First-principles data

1. HfMnIrRh (F4̄3m, No. 216): LDA theoretical band-gap energy 0.00 eV
2. AlGa3O4F4 (P3m1): PBEsol+D3 theoretical band-gap energy 2.31 eV
3. TiSi₃C₄ (P3m1, No. 156): DD-RSH-CAM theoretical band-gap energy 1.70 eV
4. CaSnO₃ (R3c, No. 161): PBEsol0 theoretical band-gap energy 4.94 eV; vs experiment: CaSnO3 (perovskite, Pnma): optical gap = 4.44 eV
5. AuZn5 (P-62m), -1% biaxial strain in the (0001) plane: HSE06 theoretical band-gap energy 0.00 eV
6. PbGe2Si5 (Cm): PBEsol theoretical band-gap energy 0.00 eV
7. alpha-FeF₃: HSE06 (remark: not the ground state; doubtful: two programs disagree under PBEsol) theoretical band-gap energy 3.82 eV
8. InB4P4Sb (I-4): WC theoretical band-gap energy 1.02 eV
9. Cs₂GaCl₅ (I4mm, No. 107), lattice fixed to that of Cs₂InCl₅: HSE06 theoretical band-gap energy 4.96 eV
10. HfSi₄C₅ (Cm, No. 8): HSE06 theoretical band-gap energy 0.00 eV
11. Ga3Sb3Te4Se2 (P-1): Hartree-Fock theoretical band-gap energy 2.80 eV
12. Co2HfGa (P4/mmm), +3% biaxial strain in the (001) plane, other dimensions held: HSE06 theoretical band-gap energy 0.00 eV
13. RaSrMgMoO₆ (F4̄3m, No. 216), lattice fixed to that of BaSrMgMoO₆: HSE06 theoretical band-gap energy 3.59 eV
14. Na₂CdSTe (P3m1, No. 156), sheared by +1.12% between the [11̄00] and [0001] axes: LDA theoretical band-gap energy 1.15 eV
15. Ca₂PdAu (Amm2, No. 38): rSCAN theoretical band-gap energy 0.00 eV
16. MgZn₂S₃ (P3m1, No. 156): M06-HF theoretical band-gap energy 8.49 eV